Calculated properties

MoPd₂ (space group I4/mmm)
functional: SevenNet-l3i5 (machine-learned potential)
stiffness matrix element C44: 82.05 GPa
Hill-averaged Poisson ratio: 0.372
longitudinal sound velocity vl (polycrystalline): 4.711 km s⁻¹
polycrystalline transverse sound velocity: 2.124 km s⁻¹
Debye characteristic temperature from elastic data: 286.6 K

LaYAs₂Te₂ (space group P2₁/m), (2+2) SL
functional: MS-PBEl
volume: 27.2 Å3/atom